DFT results

## Zn2SiO4 phase II, Be(Si) center, sublattice concentration 1/6
PBEsol results
ΔE_sub: 5.7 eV

## BaH5O3Cl (P4/nmm), Sr substituting for Ba, 1 in 4
HSE06+D3(BJ) results
remark: doubtful: it includes the strain energy of another functional's geometry
ΔE_sub: 0.3 eV

## KAuS3 (C2/c), Sr substituting for K, 1 in 6
PBEsol results
ΔE_sub: -0.7 eV

## MgLaRhGe2 (I-4m2), Sr substituting for La, 1 in 5
r²SCAN results
ΔE_sub: 1.1 eV